Simulation summary

AM05 run on LiAg2Si (space group Fm-3m), on the lattice of LiCu2Si finished: lowest optical phonon at the zone centre (negative if imaginary) = 187.5 cm⁻¹
DFT (PBEsol) run on NbRuIrCo (space group Pmmm), at 1.5 GPa finished: lowest optical phonon at the zone centre (negative if imaginary) = 147.4 cm⁻¹